Computed values

MgMnCr4Se8 in F-43m by r²SCAN -> mean combined spin moment of each Mn atom and the polarization it induces 5 μ_B, mean combined spin moment of each Cr atom and the polarization it induces 3 μ_B
Ba3Au4Zn2Al2 in P-3m1 by r²SCAN -> ρλ product along the least favorable axis 41.2 ×10⁻¹⁶ Ω m²
YMg5Ir in Cmcm by r²SCAN -> elastic modulus c44 27.6 GPa, elastic modulus c55 56.1 GPa, elastic modulus c66 41.8 GPa
Y2Pt8As in Amm2 by r²SCAN -> main component Vzz of the EFG tensor at Y -5.44 ×10²¹ V/m², quadrupole asymmetry parameter for yttrium 0.36, main component Vzz of the EFG tensor at As 8.85 ×10²¹ V/m², quadrupole asymmetry parameter for arsenic 0.57, absolute value of the nuclear quadrupole coupling constant of arsenic 66.5 MHz, highest nuclear quadrupole resonance frequency of arsenic 35.0 MHz
Ti3V2P3 in P63/mcm by r²SCAN -> ε2^inter(3 eV) 12, ε2^inter(5 eV) 10
Zr2Ni2Al in P4/mbm by r²SCAN -> nearest-neighbour Ni–Ni distance 2.51 Å, nearest-neighbour Zr–Ni distance 2.58 Å, nearest-neighbour Ni–Al distance 2.76 Å
ZrTi3Co4 in P4/mmm by r²SCAN -> nearest-neighbour Ti–Co distance 2.60 Å, nearest-neighbour Zr–Co distance 2.68 Å
Ba2PbNpO6 in C2/m by r²SCAN shifted to the HSE06 gap -> 589 nm index of refraction with vibration direction approximately normal to (100) 2.36, index of refraction for b-polarized light (589 nm) 2.37, n (λ = 589 nm, E at 5° to c) 2.39